Simulation summary

Nb2Se3 on InGaAs2(001) by r2SCAN meta-GGA => interface energy 0.45 J/m²
Hf (101̄1) contact to PbSe (100) by r²SCAN+rVV10 with HSE06 band edges (remark: this method failed a lab check: a barrier's change between two metals on one substrate) => electron barrier 0.03 eV, hole barrier 0.13 eV
rhombohedral FeIr₂Al₄ (No. 166), Mössbauer hyperfine parameters of 193Ir by r2SCAN meta-GGA => quadrupole splitting (Ir) 0.68 mm/s, field gradient Vzz (Ir) 4.39 ×10²¹ V/m², field gradient's asymmetry (Ir) 0.00
hexagonal Ti₆MnSn₂ (No. 189) by r²SCAN + SOC => orbital moments (spins along [120], Mn) 0.005 μB, orbital moments (spins along c, Mn) 0.008 μB
IrV2S4 (C2/m) by r²SCAN + SOC => magnetic anisotropy constant 1.58 MJ/m³, magnetic anisotropy energy 0.56 meV per magnetic atom
rhombohedral LaMnCo₂ (No. 166) by r²SCAN + SOC => orbital moments (spins along c, Mn) 0.036 μB, orbital moments (spins along a, Mn) -0.003 μB
orthorhombic ZnInON (No. 26), holes by HSE06 + SOC => Seebeck coefficient at 600 K (doping 1e+18 per cm³) 706 μV/K, Seebeck coefficient at 600 K (doping 1e+19 per cm³) 508 μV/K, Seebeck coefficient at 600 K (doping 1e+20 per cm³) 312 μV/K, Seebeck coefficient at 600 K (doping 1e+21 per cm³) 139 μV/K
rhombohedral YOF (R-3m), F on O's site, in the growth that favours it most by r²SCAN with HSE06 band edges => formation energy with Fermi level at valence band top (charge +1) -4.93 eV
orthorhombic Ag₂SnGeS₄ (No. 31), Sb substituting for Sn (Sb_{Sn}) by HSE06 hybrid DFT => transition level above valence band (+1/0) 1.34 eV, transition level below conduction band (+1/0) 0.85 eV, transition level above valence band (0/-1) 1.58 eV, transition level below conduction band (0/-1) 0.61 eV
BaNi2Rh (R3m) by r²SCAN + SOC => orbital moments (spins along c, Rh) 0.026 μB, orbital moments (spins along a, Rh) 0.057 μB
SrAgSF (P4/nmm), Cl on S's site, in the growth that favours it most by r²SCAN with HSE06 band edges (remark: further charges may be stable; The perfect crystal gains by a distortion that a defect or a carrier set off in another calculation, so it is probably unstable at 0 K, and these numbers are for the undistorted form) => formation energy with Fermi level at valence band top (charge +1) -0.16 eV
monoclinic SnV₄O₁₂ (No. 5) by r2SCAN meta-GGA => rms displacement at 298 K (O, a) 0.138 Å, rms displacement at 298 K (O, b) 0.150 Å, rms displacement at 298 K (O, c) 0.132 Å
tetragonal Ba₄AuZn (No. 123) by r²SCAN+rVV10 => field gradient Vzz (Au) 2.41 ×10²¹ V/m², field gradient's asymmetry (Au) 0.00, quadrupole coupling size (Au) 31.9 MHz, highest NQR line (Au) 16.0 MHz, field gradient Vzz (Zn) 1.17 ×10²¹ V/m², field gradient's asymmetry (Zn) 0.00
hexagonal ZrAu₂Zn₃ (No. 191), Mössbauer hyperfine parameters of 197Au by r2SCAN meta-GGA => quadrupole splitting (Au) -1.11 mm/s, field gradient Vzz (Au) -10.4 ×10²¹ V/m², field gradient's asymmetry (Au) 0.00
rhombohedral Tl₂NpW₃O₁₂ (No. 166) by r²SCAN shifted to the HSE06 gap => refractive index at 589 nm (across c) 2.29, refractive index at 589 nm (along c) 2.43
ZrO2 (Pca21), Ru on Zr's site, in the growth that favours it most by r²SCAN with HSE06 band edges => formation energy with Fermi level in mid gap 1.47 eV